2H-tin(IV) sulfide; r2SCAN+rVV10; unit-cell parameter a: 3.661 Å; lattice constant c: 5.965 Å [experimental value: a = 3.64, c = 5.87 Å (trigonal)]